Calculated properties

compound & symmetry & functional & remark & E$_{form}$ [eV per atom] \\
\hline
monoclinic Zr$_3$C$_2$O & C2/m & DFT (r2SCAN) & - & -1.73 \\
orthorhombic Mg$_5$Rh$_6$Cu & Immm & DFT-PBEsol & - & -0.28 \\
tetragonal LaRhPdGa$_2$ & P4/nmm & DFT-PBEsol & - & -0.83 \\
tetragonal CaPdGa$_2$Ge & I4mm & PBEsol+SOC & doubtful: it includes the strain energy of another functional's geometry & -0.63 \\
tetragonal MgY$_3$Ir$_2$ & P4/mmm & DFT (r2SCAN) & - & -0.66 \\
Cd2Hg3S2Te3 & R3m & r2SCAN+D3(BJ)+SOC & doubtful: it includes the strain energy of another functional's geometry & -0.38 \\
orthorhombic Ca$_4$SiGeO$_8$ & Cmmm & DFT (r2SCAN) & - & -2.97 \\
TiAl3Cu12 & Fmm2 & DFT (r2SCAN) & - & -0.17 \\